Simulation summary

RbC8 (space group P6/mmm) (-1.5% biaxial strain in the (0001) plane) was studied in r2SCAN+D3(BJ) (remark: doubtful), where its electronic DOS in a window of about ±0.2 eV centered on the Fermi energy equals 0.223 states/eV per atom.

Within DFT (PBEsol), orthorhombic HfVO4 (space group Cmmm) (+2.25% [001] uniaxial strain) is found to have a net spin moment of 0.17 μ_B/atom.